First-principles data

We ran DFT-PBE on the rhombohedral Hg1 S1 Se1 Zn1(11-20) surface (R3m, #160) (film thickness 4.1 Å) and found that its surface energy is 0.17 J/m². We ran DFT-PBEsol on the hcp Cd(0001) surface (film thickness 22.6 Å) and found that its surface energy is 0.33 J/m². Measurements on Cd (phase not stated) find a mean surface energy of 0.67 J/m² (573 K).